r2SCAN+rVV10 shifted to the HSE06 gap predicts that γ-ZrP (Zr(H2PO4)(PO4)·2H2O) has a direct absorption onset at α = 1 μm⁻¹ of 6.65 eV, a computed absorption threshold measured from the band-gap energy of 0.12 eV, a direct absorption onset at α = 10 μm⁻¹ of 6.78 eV, a direct absorption coefficient at 589 nm of 0.00 per μm and a theoretical maximum power conversion efficiency of a 0.5 μm thick solar cell from direct absorption of 0.0 %.